HSE06+D3 run on C18H8N4O2 (space group C2/m, no. 12), pressure: 0.5 GPa finished: calculated min. direct gap = 2.834 eV
HISS run on C3S8 (space group P-1) finished: calculated min. direct gap = 3.014 eV